rocksalt CZr (Fm-3m, cubic), under biaxial strain of -1.5% in the (001) plane / DFT (PBEsol) / ρ$_{0λ}$ along c 30.30 10⁻¹⁶ Ω m² / strain energy per atom 10.50 meV per atom / mean in-plane stress σ$_{∥}$ (positive = tensile) -9.147 GPa
tantalum tungsten germanide (TaWGe$_{4}$) (P4/mmm, tetragonal) / DFT (PBEsol) / ρ$_{0λ}$ along c 39.67 10⁻¹⁶ Ω m²
W2VN3 (P-6m2), on the lattice of Nb2VN3 / DFT (PBEsol) / ρ$_{0λ}$ along c 7.038 10⁻¹⁶ Ω m²
alpha-Mg / DFT (r2SCAN) / ρ$_{0λ}$ along c 9.819 10⁻¹⁶ Ω m²
BC$_{2}$Sc$_{2}$ (I4/mmm, tetragonal) / DFT (r2SCAN) / ρ$_{0λ}$ along c 10.57 10⁻¹⁶ Ω m²
Ti-Cu compound TiCu (P4/mmm, tetragonal), at the lattice parameters of TiGa / DFT (r2SCAN) (remark: doubtful) / ρ$_{0λ}$ along c 8.594 10⁻¹⁶ Ω m² / ν$_{H}$ 0.290 / polycrystalline longitudinal sound velocity 4.947 km/s / v$_{t}$ (polycrystal) 2.690 km/s / Debye temperature from elastic constants 358.9 K; vs experiment: unstrained Cu0.5Ti0.5 (alloy, amorphous): Debye temperature = 326 K (calorimetric, melt-spun ribbon, from low-temperature T^3 term, pulse calorimetry); unstrained TiCu (amorphous): Poisson's ratio = 0.36 (293 K)
hafnium boride (HfB$_{2}$) (P6/mmm, hexagonal), at the lattice parameters of AlB$_{2}$ / DFT (r2SCAN) / ρ$_{0λ}$ along c 22.58 10⁻¹⁶ Ω m²
Sr-Zn compound SrZn$_{5}$ (P6/mmm, hexagonal) / DFT (PBEsol) / ρ$_{0λ}$ along c 10.75 10⁻¹⁶ Ω m²
lanthanum rhodium silicide (LaRhSi$_{3}$) (I4mm, tetragonal) / DFT (PBEsol) / ρ$_{0λ}$ along c 19.80 10⁻¹⁶ Ω m²
niobium tungsten silicide (NbWSi$_{4}$) (P4/mmm, tetragonal) / DFT (r2SCAN) / ρ$_{0λ}$ along c 57.26 10⁻¹⁶ Ω m² / ν$_{H}$ 0.168 / polycrystalline longitudinal sound velocity 7.554 km/s / v$_{t}$ (polycrystal) 4.772 km/s / Debye temperature from elastic constants 648.9 K
CN$_{2}$Nb$_{2}$Ta (P-6m2, hexagonal) / DFT (PBEsol) / ρ$_{0λ}$ along c 45.21 10⁻¹⁶ Ω m² / ν$_{H}$ 0.241 / polycrystalline longitudinal sound velocity 7.574 km/s / v$_{t}$ (polycrystal) 4.423 km/s / Debye temperature from elastic constants 659.9 K
C$_{2}$NTaZr$_{2}$ (P3m1, trigonal), at the lattice parameters of HfZr$_{2}$C$_{2}$N / DFT (PBEsol) / ρ$_{0λ}$ along c 14.88 10⁻¹⁶ Ω m²